La8Te4SeS3 (R-3m) | r2SCAN+rVV10 | interband imaginary permittivity ε″ at 0.5 eV: 89 | interband imaginary permittivity ε″ at 0.75 eV: 32 | interband imaginary permittivity ε″ at 1 eV: 30 | interband imaginary permittivity ε″ at 1.25 eV: 14 | interband imaginary permittivity ε″ at 1.5 eV: 6.7 | interband imaginary permittivity ε″ at 2 eV: 2.8
Cu2 Pd6 Sn1 (C2/m) | r2SCAN | interband imaginary permittivity ε″ at 0.5 eV: 78 | interband imaginary permittivity ε″ at 0.75 eV: 73 | interband imaginary permittivity ε″ at 1 eV: 52 | interband imaginary permittivity ε″ at 1.25 eV: 40 | interband imaginary permittivity ε″ at 1.5 eV: 30 | interband imaginary permittivity ε″ at 2 eV: 19